Simulation summary

Task: estimate the r²SCAN result for a Zn atom (neighbours O at 1.93, 1.98, 2.09 and 2.17 Å; nearest metal In at 3.07 Å; 3.97 Å from the defect) at an O vacancy (charge +1; the missing O was bonded to 2 In, 1 Ga and 1 Zn; nearest metals Zn at 1.8 Å, In at 2.0 Å, Ga at 2.1 Å, In at 3.1 Å and Ga at 3.6 Å) in melt-quenched amorphous InGaZnO4 (quench rate 3 K/ps) (remark: a learned potential made the glass; it may ionize in a larger cell; this form is never the stable one in HSE06).
Answer: N_s↑ − N_s↓ in the atom's PAW sphere 0.007 electrons, p spin population ρ_p inside the atom's PAW sphere 0.003 electrons and d-projected spin population within the atomic PAW sphere 0.000 electrons